DFT results

r2SCAN+rVV10 gives the (110) tetragonal Li-Hg-Tl compound Li₂HgTl surface [P4/mmm, no. 123] a WF of 3.63 eV.
DFT-PBEsol predicts that the (130) orthorhombic Sr-Ni-In compound SrNiIn₄ surface [Cmcm, no. 63] (no spin) has a WF of 4.02 eV.
DFT-r2SCAN gives the (012) surface of MoCoB [Pnma] (no spin) a WF of 4.55 eV.
DFT-r2SCAN predicts that the (201) orthorhombic V-Rh compound VRh surface [Cmmm, no. 65] has a WF of 4.37 eV.
r2SCAN+rVV10 gives a (001)-oriented surface of tetragonal lead telluride (PbTe₂) [I4/mcm, no. 140] a WF of 3.47 eV.
DFT-r2SCAN gives a (311̄)-oriented surface of monoclinic hafnium titanium carbide (Hf₂Ti₂C₃) [C2/m, no. 12] a WF of 3.65 eV.
DFT-r2SCAN predicts that the (112̄0) trigonal Nb-W-Mo compound Nb₃W₂Mo₄ surface [P3̄m1, no. 164] has a WF of 4.53 eV.
DFT-r2SCAN gives the (101) tetragonal cobalt distannide surface [I4/mcm, no. 140] a WF of 4.33 eV.
DFT-r2SCAN predicts that the (131) orthorhombic Co-Be compound Co₂Be₃ surface [Cmcm, no. 63] has a WF of 4.89 eV.
DFT-PBEsol gives the (210) cubic Ti-Nb-Sn compound Ti₂NbSn surface [Fm3̄m, no. 225] a WF of 3.90 eV.
DFT-r2SCAN gives the (112̄0) trigonal Sc-Ir-Zn compound Sc₃IrZn₂ surface [P3̄m1, no. 164] a WF of 3.86 eV.
DFT-r2SCAN gives the (210) B2 AlIr surface [Pm3̄m, no. 221] a WF of 4.59 eV.
DFT-r2SCAN gives the (100) tetragonal Sb₂SiTiZr₄ surface [I4/mcm, no. 140] a WF of 3.99 eV.
DFT-r2SCAN gives the (130) orthorhombic Ca-Ni-Ga compound CaNiGa₂ surface [Cmcm, no. 63] (no spin) a WF of 3.59 eV.
DFT-r2SCAN gives a (101̄1)-oriented surface of trigonal yttrium magnesium sulfide (Y₂MgS₃) [P3̄m1, no. 164] a WF of 3.25 eV.
DFT-r2SCAN predicts that the (10-11) surface of TbAlSi2 [P-3m1] has a WF of 3.92 eV.
DFT-r2SCAN gives a (311)-oriented surface of cubic palladium silver phosphide (Pd₆Ag₂P) [Fm3̄m, no. 225] a WF of 4.67 eV.
DFT-r2SCAN predicts that the (101̄2) hexagonal Y-Pt-In compound YPt₂In surface [P6₃/mmc, no. 194] has a WF of 3.80 eV.
DFT-r2SCAN gives the (101̄1) hexagonal La-Zn-Al compound La₂Zn₃Al₆ surface [P6̄2m, no. 189] a WF of 3.45 eV.
DFT-r2SCAN gives the (100) surface of Zr4N [P2/m] a WF of 3.43 eV.
DFT-r2SCAN predicts that the (113) orthorhombic Y-Cu-Ga compound Y₃Cu₂Ga surface [Cmcm, no. 63] has a WF of 3.38 eV.
DFT-r2SCAN predicts that the (201) surface of YPd4As2 [P42/mnm] has a WF of 4.41 eV.
DFT-r2SCAN predicts that a (101)-oriented surface of orthorhombic lanthanum nickel silicide (LaNiSi₂) [Cmcm, no. 63] (no spin) has a WF of 3.84 eV.
DFT-r2SCAN predicts that the (101) monoclinic Na-Au-Sn compound Na₂Au₂Sn surface [C2/c, no. 15] has a WF of 3.73 eV.